Computed values

Crystal	Case	Functional	Remark	Activation barrier relative to the adsorbed state [eV]	ΔETS (relative to the separated reactants) [eV]	Transition-state energy relative to the adsorbed products [eV]
Si(111), with one H on each top Si atom	etch step (*Si)3SiH + HF(g) + H2O(g) → (*Si)2SiHF + *SiH + H2O(g) (HF breaking the Si-Si back bond, with H2O as the proton's relay), 1.15 nm² cell	rev-vdW-DF2//r2SCAN+rVV10	r2SCAN+rVV10 missed its lab check on barriers	1.96	1.34	1.77